Computed values

r2SCAN predicts that tetragonal Al₂IrMn (P4/mmm) has a B0 of 141 GPa. r2SCAN+rVV10 predicts that orthorhombic SnHgLi₂Se₄ (Pmn2₁) has a B0 of 35 GPa. r2SCAN+rVV10 gives tetragonal ordered Mg₀.₂Hg₀.₈Se (I4̄m2) a B0 of 50 GPa. r2SCAN+U predicts that triclinic Co₂As₂O₅ (P1̄) has a B0 of 47 GPa. r2SCAN gives tetragonal AuPd₄Fe₃ (P4/mmm) a B0 of 175 GPa. r2SCAN+U gives perovskite MnRbF₃ a B0 of 69 GPa. When MnRbF3 (Pm-3m) is measured, the bulk modulus is 67.23 GPa (perovskite (cubic), 295 K, adiabatic, ultrasonic pulse). r2SCAN+rVV10 predicts that orthorhombic Nb₂Ta₉MnS₆ (Pma2) has a B0 of 153 GPa. r2SCAN+rVV10 gives orthorhombic MnGeTe₂ (Pmn2₁) a B0 of 21 GPa. r2SCAN gives orthorhombic TiMn₂O₆ (Pmn2₁) a B0 of 180 GPa. r2SCAN gives Fe3Al2Ge (P63/mmc) a B0 of 143 GPa. r2SCAN gives cubic VLiN (F4̄3m) a B0 of 159 GPa. r2SCAN gives tetragonal InMnCs₂F₆ (P4₂/mmc) a B0 of 45 GPa. r2SCAN+rVV10 gives orthorhombic Bi₂Ba₃ (Pnma) a B0 of 25 GPa. r2SCAN+rVV10 predicts that monoclinic YLaCaPo₄ (Cm) has a B0 of 27 GPa. PBEsol predicts that cubic GaCr₂Ti (Fm3̄m) has a B0 of 147 GPa. r2SCAN predicts that orthorhombic V₂CN₄ (Cmc2₁) has a B0 of 62 GPa.